Simulation summary

| Crystal | Space group | Functional | Result |
|---|---|---|---|
| Ni<sub>2</sub>Se<sub>3</sub> | #163 | r²SCAN | field gradient Vzz (Se) -7.15 ×10²¹ V/m²; field gradient's asymmetry (Se) 0.91 |
| GaAu | #62 | r²SCAN | elastic constant (C44) 50.5 GPa; elastic constant (C55) 45.9 GPa; elastic constant (C66) 41.0 GPa |
| RbNpO2(CO3) | Pmn21 | r²SCAN | magnetisation 0.16 T |
| AuC3NH5Cl | P21/m | r2SCAN+rVV10 | mean Bader charge (N) -1.50 e; mean Bader charge (H) 0.06 e; mean Bader charge (Au) 0.36 e; mean Bader charge (C) 0.46 e; mean Bader charge (Cl) -0.55 e |
| Pd<sub>3</sub>NiSi<sub>4</sub> | #11 | r²SCAN | states at the Fermi level 0.26 per eV per atom |
| Al<sub>3</sub>Ga<sub>3</sub>Zn<sub>5</sub> | #5 | r²SCAN | nearest neighbours (Ga–Al) 2.59 Å; nearest neighbours (Zn–Ga) 2.59 Å |
| InAuCuRh | #47 | r²SCAN | colour CIELAB (L*) 75; colour CIELAB (a*) 1; colour CIELAB (b*) 1; colour CIELAB (C*) 1 |
| Nb<sub>3</sub>S<sub>4</sub> | #12 | r²SCAN | states at the Fermi level 0.16 per eV per atom |
| Fe<sub>3</sub>Mn<sub>4</sub>Zr<sub>2</sub>C<sub>3</sub> | #15 | r²SCAN | largest spin moment within a sphere 2.88 μB; best other order less best altermagnet -72 meV per magnetic atom |
| LaCu2Al4 | Pnma | r²SCAN | plasma frequency 3.43 eV; rms Fermi velocity 5.44 ×10⁵ m/s; resistivity times mean free path 23.9 ×10⁻¹⁶ Ω m²; lowest plasma frequency 2.70 eV; highest plasma frequency 4.28 eV; resistivity times mean free path along best axis 15.8 ×10⁻¹⁶ Ω m² |
| Al<sub>2</sub>NiLa<sub>8</sub> | #12 | r²SCAN | colour CIELAB (L*) 84; colour CIELAB (a*) 0.00; colour CIELAB (b*) 0.00; colour CIELAB (C*) 0.00 |
| Sn<sub>12</sub>Ag<sub>4</sub>Ca | #204 | r²SCAN | field gradient Vzz (Ca) 0.00 ×10²¹ V/m²; field gradient Vzz (Ag) 3.37 ×10²¹ V/m²; field gradient's asymmetry (Ag) 0.00; field gradient Vzz (Sn) -5.93 ×10²¹ V/m²; field gradient's asymmetry (Sn) 0.69 |
| Zr<sub>3</sub>CN<sub>2</sub> | #164 | r²SCAN | field gradient Vzz (C) 0.33 ×10²¹ V/m²; field gradient's asymmetry (C) 0.00; field gradient Vzz (N) -0.26 ×10²¹ V/m²; field gradient's asymmetry (N) 0.00; quadrupole coupling size (N) 0.130 MHz; highest NQR line (N) 0.098 MHz |
| CaVP2O7 | P-1 | r2SCAN+U | quadrupole coupling size (V) 1.21 MHz; highest NQR line (V) 0.254 MHz |
| C<sub>16</sub>H<sub>13</sub>BrO<sub>2</sub> | #4 | r2SCAN+rVV10 | calculated band gap 2.73 eV |
| CuIrSc<sub>3</sub> | #63 | r²SCAN | plasma frequency 3.50 eV; rms Fermi velocity 3.69 ×10⁵ m/s; resistivity times mean free path 15.5 ×10⁻¹⁶ Ω m²; lowest plasma frequency 3.03 eV; highest plasma frequency 3.89 eV; resistivity times mean free path along best axis 13.1 ×10⁻¹⁶ Ω m² |